When the reaction O-H* + HfCl4 → O-HfCl3* + HCl at a full inhibitor layer of aniline (bound by aniline + OH* → C6H6N* + H2O; 4.6 per nm²), less one molecule per cell, on OH-covered m-HfO2(-111) (terminal hydroxyls: 2.3 nm⁻², bridging hydroxyls: 2.3 nm⁻²) (1.31 nm² surface unit cell, gas-phase pressure of 10 Pa) is calculated with transition-state theory on optB88-vdW//r²SCAN+rVV10 (remark: not checked against measurements; with estimated vibrations), the log10 of the site-normalised net rate (s⁻¹) at 150 °C, parallel reactions not considered is -5.6, the log10 of the site-normalised net rate (s⁻¹) at 250 °C, parallel reactions not considered is -4.8 and the log10 of the site-normalised net rate (s⁻¹) at 350 °C, parallel reactions not considered is -4.2.
When the reaction [C6H6N]* + Ru(dmpd)2 → dmpd* + [C6H6N]Ru(dmpd) (Ru(dmpd)2 = bis(2,4-dimethylpentadienyl)ruthenium) at a full inhibitor layer of aniline (bound by aniline → C6H6N* + ½ H2; 5.4 per nm²) on clean Cu(111) (1.48 nm² surface unit cell, gas-phase pressure of 10 Pa) is calculated with transition-state theory on r²SCAN+rVV10 (remark: not checked against measurements; a surface atom is drawn up, over an unknown barrier; an inhibitor lifts off the surface, over an unknown barrier; from a constrained structure, not a true saddle; the final products' energy is unknown; with estimated vibrations), the log10 of the site-normalised net rate (s⁻¹) at 150 °C, parallel reactions not considered is -38.9, the log10 of the site-normalised net rate (s⁻¹) at 250 °C, parallel reactions not considered is -31.7 and the log10 of the site-normalised net rate (s⁻¹) at 350 °C, parallel reactions not considered is -26.7.
We ran transition-state theory on r²SCAN+rVV10 on the reaction Ru(acac)2(CO)2 → Ru(acac)(CO)2* + acac* (Ru(acac)2(CO)2 = bis(acetylacetonato)dicarbonylruthenium) on TiN (100), bare (1.78 nm² surface unit cell, gas-phase pressure of 10 Pa) (remark: this method missed its lab check on sticking probabilities; from a constrained structure, not a true saddle; the adsorbed molecule has a nearly broken bond; with estimated vibrations) and found that its log10 of the site-normalised net rate (s⁻¹) at 150 °C, parallel reactions not considered is -34.1, its log10 of the site-normalised net rate (s⁻¹) at 250 °C, parallel reactions not considered is -25.5, its log10 of the site-normalised net rate (s⁻¹) at 350 °C, parallel reactions not considered is -19.6 and its log10 of the site-normalised net rate (s⁻¹) at 450 °C, parallel reactions not considered is -15.4.
We ran transition-state theory on ωB97M-V//r²SCAN+rVV10 on the reaction O-H* + Cu(hfac)2 → O-Cu(hfac)* + Hhfac (Cu(hfac)2 = bis(hexafluoroacetylacetonato)copper) on methylated amorphous SiO2 (a model of SiOCH), with 2.8 Si-CH3 and 1.4 OH per nm² (2.90 nm² cell, gas at 10 Pa) (remark: r2SCAN+rVV10 missed its lab check on sticking probabilities; one patch of a glass that a learned potential made; the slab may have a lower form) and found that its log10 of the site-normalised net rate (s⁻¹) at 150 °C, parallel reactions not considered is -2.8, its log10 of the site-normalised net rate (s⁻¹) at 250 °C, parallel reactions not considered is -2.5, its log10 of the site-normalised net rate (s⁻¹) at 350 °C, parallel reactions not considered is -2.5 and its log10 of the site-normalised net rate (s⁻¹) at 450 °C, parallel reactions not considered is -2.5.
When the reaction C4H9S* → C4H9* + S* at a full inhibitor layer of butanethiol (bound by BuSH → C4H9S* + ½ H2; 6.1 per nm²) on clean Co(0001) (simulation cell cross-section 1.47 nm²) is calculated with transition-state theory on r²SCAN+rVV10 (remark: this method missed its lab check on layers' densities and losses; other bonds change too; the product can fall back, so it assumes a further step that takes 1 s; the products may lie far above their lowest places; with estimated vibrations), the log10 of the site-normalised net rate (s⁻¹) at 150 °C, parallel reactions not considered is -9.8 and the log10 of the site-normalised net rate (s⁻¹) at 250 °C, parallel reactions not considered is -8.0.
We ran transition-state theory on rev-vdW-DF2//r²SCAN+rVV10 on the reaction SiH2(NEt2)2 → SiH2(NEt2)* + NEt2* (SiH2(NEt2)2 = bis(diethylamino)silane) at a full inhibitor layer of butanethiol (bound by BuSH → C4H9S* + ½ H2; 6.1 per nm²) on clean W(110) (1.48 nm² surface unit cell, gas-phase pressure of 10 Pa) (remark: not checked against measurements; from a constrained structure, not a true saddle; the final products' energy is unknown; the inhibitors move aside, over an unknown barrier; with estimated vibrations) and found that its log10 of the site-normalised net rate (s⁻¹) at 150 °C, parallel reactions not considered is -106.3, its log10 of the site-normalised net rate (s⁻¹) at 250 °C, parallel reactions not considered is -86.5 and its log10 of the site-normalised net rate (s⁻¹) at 350 °C, parallel reactions not considered is -73.0.
When the reaction MoF6 → MoF5* + F* on Ge(100)-(2×1), with one H on each dimer atom (1.28 nm² cell, gas at 10 Pa) is calculated with transition-state theory on HSE06-D3(BJ)//r²SCAN+rVV10 (remark: r2SCAN+rVV10 missed its lab check on sticking probabilities; a structure isn't fully relaxed; an electron probably moves on adsorption; its electronic state is in doubt; the product can fall back, so it assumes a further step that takes 1 s; with estimated vibrations), the log10 of the site-normalised net rate (s⁻¹) at 150 °C, parallel reactions not considered is -14.7, the log10 of the site-normalised net rate (s⁻¹) at 250 °C, parallel reactions not considered is -14.3, the log10 of the site-normalised net rate (s⁻¹) at 350 °C, parallel reactions not considered is -13.9 and the log10 of the site-normalised net rate (s⁻¹) at 450 °C, parallel reactions not considered is -13.7.
We ran transition-state theory on r²SCAN+rVV10 on the reaction [C5H6O2]H* + Ru(EtCp)(dmpd) → [C5H6O2]Ru(EtCp)* + Hdmpd (Ru(EtCp)(dmpd) = (2,4-dimethylpentadienyl)(ethylcyclopentadienyl)ruthenium) at a full inhibitor layer of acetylacetone (enol) (bound by Hacac → C5H7O2* + ½ H2; 2.5 per nm²), less one molecule per cell, on bare Ru(0001) (1.57 nm² cell, gas at 10 Pa) (remark: not checked against measurements; with estimated vibrations) and found that its log10 of the site-normalised net rate (s⁻¹) at 150 °C, parallel reactions not considered is -16.7, its log10 of the site-normalised net rate (s⁻¹) at 250 °C, parallel reactions not considered is -13.3 and its log10 of the site-normalised net rate (s⁻¹) at 350 °C, parallel reactions not considered is -11.3.
We ran transition-state theory on rev-vdW-DF2//r²SCAN+rVV10 on the reaction Ru(cymene)(chd·H)* + H2 → RuH(cymene)(chd·H)* + H* (with that H on an atom that held the fragment) on amorphous Si3N4 with 4.3 NH2 and 4.3 NH per nm², carrying the product of N-H* + Ru(cymene)(chd) → N-Ru(cymene)(chd·H)* (1.16 nm² surface unit cell, gas-phase pressure of 10 Pa) (remark: not checked against measurements; a lower path may exist; its edge-sharing tetrahedra may be unusually reactive; one patch of a glass that a learned potential made; the product can fall back, so it assumes a further step that takes 1 s; the reference surface relaxed to a lower form; the slab has a lower form; the surface rearranged as it relaxed; with estimated vibrations) and found that its log10 of the site-normalised net rate (s⁻¹) at 150 °C, parallel reactions not considered is -15.3, its log10 of the site-normalised net rate (s⁻¹) at 250 °C, parallel reactions not considered is -14.6, its log10 of the site-normalised net rate (s⁻¹) at 350 °C, parallel reactions not considered is -14.1 and its log10 of the site-normalised net rate (s⁻¹) at 450 °C, parallel reactions not considered is -13.7.
We ran transition-state theory on rev-vdW-DF2//r²SCAN+rVV10 on the reaction C4H7O2* + H2 → nPrCOOH + H* at a full inhibitor layer of butanoic acid (bound by nPrCOOH + OH* → C4H7O2* + H2O; 4.5 per nm²) on amorphous Al2O3 film surface with an areal OH density of 7.2/nm² (1.11 nm² surface unit cell, gas-phase pressure of 10 Pa) (remark: r2SCAN+rVV10 missed its lab check on layers' densities and losses; a higher saddle may lie on the way; one patch of a glass that a learned potential made; the loss may only thin the layer; the reference surface relaxed to a lower form; the slab has a lower form) and found that its log10 of the site-normalised net rate (s⁻¹) at 150 °C, parallel reactions not considered is -19.8, its log10 of the site-normalised net rate (s⁻¹) at 250 °C, parallel reactions not considered is -15.5, its log10 of the site-normalised net rate (s⁻¹) at 350 °C, parallel reactions not considered is -12.6 and its log10 of the site-normalised net rate (s⁻¹) at 450 °C, parallel reactions not considered is -10.4.
When the reaction Si-H* + RuCp2 → Si-Ru(C5H5)* + CpH (with further changes of bonds; RuCp2 = bis(cyclopentadienyl)ruthenium) on Si0.5Ge0.5(100)-2×1 surface with one hydrogen atom bonded to each end of every dimer (1.22 nm² surface unit cell, gas-phase pressure of 10 Pa) is calculated with transition-state theory on r²SCAN+rVV10 (remark: this method missed its lab check on sticking probabilities; one random arrangement of the alloy; other bonds change too), the log10 of the site-normalised net rate (s⁻¹) at 150 °C, parallel reactions not considered is -14.1, the log10 of the site-normalised net rate (s⁻¹) at 250 °C, parallel reactions not considered is -11.3, the log10 of the site-normalised net rate (s⁻¹) at 350 °C, parallel reactions not considered is -9.4 and the log10 of the site-normalised net rate (s⁻¹) at 450 °C, parallel reactions not considered is -8.0.
When the reaction MoCl5 → MoCl4* + Cl* at a full inhibitor layer of 1,3-diisopropylimidazol-2-ylidene (bound by IiPr → C9H15N2* + ½ H2; 2.0 per nm²) on clean Mo(110) (1.54 nm² surface unit cell, gas-phase pressure of 10 Pa) is calculated with transition-state theory on optB88-vdW//r²SCAN+rVV10 (remark: not checked against measurements; each molecule is taken to wait as the bound ion; from a constrained structure, not a true saddle; the adsorbed precursor is ionized, so this holds only at about one per cell; the product can fall back, so it assumes a further step that takes 1 s; the reference layer relaxed to a lower form; with estimated vibrations), the log10 of the site-normalised net rate (s⁻¹) at 250 °C, parallel reactions not considered is -2.6, the log10 of the site-normalised net rate (s⁻¹) at 400 °C, parallel reactions not considered is -2.3 and the log10 of the site-normalised net rate (s⁻¹) at 550 °C, parallel reactions not considered is -2.1.
We ran transition-state theory on rev-vdW-DF2//r²SCAN+rVV10 on the reaction Ru(tmm)(CO)3 → Ru(tmm)(CO)3* (between the inhibitors; Ru(tmm)(CO)3 = tricarbonyl(trimethylenemethane)ruthenium) at a full inhibitor layer of pyridine (bound by pyridine → C5H4N* + ½ H2; 4.2 per nm²), less one molecule per cell, on clean Pt(111) (1.67 nm² surface unit cell, gas-phase pressure of 10 Pa) (remark: not checked against measurements; from a constrained structure, not a true saddle; the inhibitors move aside, over an unknown barrier; the top may be a constrained point on the way into the layer; with estimated vibrations) and found that its log10 of the site-normalised net rate (s⁻¹) at 150 °C, parallel reactions not considered is -9.7, its log10 of the site-normalised net rate (s⁻¹) at 250 °C, parallel reactions not considered is -8.1 and its log10 of the site-normalised net rate (s⁻¹) at 350 °C, parallel reactions not considered is -7.0.
When the reaction [C4H9S]* + Hf(NMe2)4 → NMe2* + [C4H9S]Hf(NMe2)3 (Hf(NMe2)4 = tetrakis(dimethylamido)hafnium) at a full inhibitor layer of butanethiol (bound by BuSH → C4H9S* + H*; 5.1 per nm²), less one molecule per cell, on bare C54-TiSi2(001) slab (1.57 nm² surface unit cell, gas-phase pressure of 10 Pa) is calculated with transition-state theory on optB88-vdW//r²SCAN+rVV10 (remark: not checked against measurements; from a constrained structure, not a true saddle; the slab has a lower form; the true top may be higher; with estimated vibrations), the log10 of the site-normalised net rate (s⁻¹) at 150 °C, parallel reactions not considered is -24.6, the log10 of the site-normalised net rate (s⁻¹) at 250 °C, parallel reactions not considered is -21.3 and the log10 of the site-normalised net rate (s⁻¹) at 350 °C, parallel reactions not considered is -19.0.
We ran transition-state theory on optB88-vdW//r²SCAN+rVV10 on the reaction Ru(tmm)(CO)3 → Ru(tmm)(CO)2* + CO* (Ru(tmm)(CO)3 = tricarbonyl(trimethylenemethane)ruthenium) at a full inhibitor layer of aniline (bound by aniline → C6H6N* + H*; 3.6 per nm²) on pristine Si–Co–Si trilayer-terminated CoSi2(111) (1.10 nm² surface unit cell, gas-phase pressure of 10 Pa) (remark: not checked against measurements; a structure isn't fully relaxed; an upper limit; from a constrained structure, not a true saddle; the final products' energy is unknown; the true top may be higher; with estimated vibrations) and found that its log10 of the site-normalised net rate (s⁻¹) at 150 °C, parallel reactions not considered is -22.4, its log10 of the site-normalised net rate (s⁻¹) at 250 °C, parallel reactions not considered is -18.7 and its log10 of the site-normalised net rate (s⁻¹) at 350 °C, parallel reactions not considered is -16.1.
When the reaction Si-H* + Ge2H6 → Si-GeH2(GeH3)* + H2 on H/Si(110) (1 H on each first-layer Si) (1.25 nm² surface unit cell, gas-phase pressure of 10 Pa) is calculated with transition-state theory on r²SCAN+rVV10 (remark: this method missed its lab check on sticking probabilities; a lower path may exist; with estimated vibrations), the log10 of the site-normalised net rate (s⁻¹) at 150 °C, parallel reactions not considered is -26.4, the log10 of the site-normalised net rate (s⁻¹) at 250 °C, parallel reactions not considered is -21.1, the log10 of the site-normalised net rate (s⁻¹) at 350 °C, parallel reactions not considered is -17.5 and the log10 of the site-normalised net rate (s⁻¹) at 450 °C, parallel reactions not considered is -14.8.